Simulation summary

DFT-PBEsol run on SnSi3 (space group Imm2), -1.6% uniaxial strain along [001] (remark: without LO-TO splitting) finished: highest Γ-point phonon frequency = 465 cm⁻¹
DFT-r2SCAN run on rocksalt GaP finished: DOS within ~0.2 eV of EF = 0.508 states/eV per atom, Fermi-surface average of vF = 8.082 10⁵ m/s
DFT-HSE06 run on CeSnO4 (space group P4/nmm), superlattice with 2/2 periodicity finished: direction-averaged hole mass mh (harmonic mean) = 1.223 m_e
PET-OMat-S (machine-learned potential) run on Pb2Sn2SSe3 (space group Pmm2), uniaxially strained by -1.5% along [010] (remark: without LO-TO splitting) finished: highest Γ-point phonon frequency = 179 cm⁻¹
DFT-PBEsol run on spinel ZnGa2O4 (space group Fd-3m), uniaxially strained by +1.5% along [110] finished: lowest q = 0 optical phonon frequency ν_opt (minus sign if imaginary) = 123.8 cm⁻¹
PET-OMat-S (machine-learned potential) run on Y3Zn (space group P4/mmm) finished: lowest q = 0 optical phonon frequency ν_opt (minus sign if imaginary) = 91.70 cm⁻¹
DFT-PBEsol run on O3-type NaCoO2 finished: highest Γ-point phonon frequency of the simulation cell = 575.7 cm⁻¹
HSE06+BSE run on Ca3ZnO4 (space group Cmmm) finished: real part of the complex refractive index at 589 nm with excitonic effects = 2.099
r2SCAN+D3(BJ) run on Si4GeC3 (space group P-43m), -1.6% (001) biaxial strain finished: DOS within ~0.2 eV of EF = 0.124 states/eV per atom, ΔE vs. the undeformed cell = 6.669 meV per atom, mean in-plane normal stress in the tension-positive convention = -5.388 GPa
PBEsol+DMFT run on ordered Nb0.5Ta0.5B (space group Pmc21) finished: long-time d-shell moment in the paramagnet (maximum over sites) = 0.000 μ_B, max. instantaneous d moment = 1.677 μ_B, effective mass enhancement = 1.036
PET-MAD-S 1.6 (machine-learned potential) run on Ti3Cu (space group I4/mmm) (remark: doubtful: the cell is unstable against strain in DFT) finished: elastic stiffness constant C11 = 123.2 GPa, elastic stiffness constant C12 = 126.2 GPa, elastic stiffness constant C13 = 87.23 GPa, elastic stiffness constant C33 = 166.7 GPa, elastic stiffness constant C44 = 62.73 GPa
DFT-PBEsol run on CuAgCdGeS2Te2 (space group P1) (remark: doubtful: the gap is so narrow that the bands may be crossed or inverted) finished: calculated electronic band gap = 0.10 eV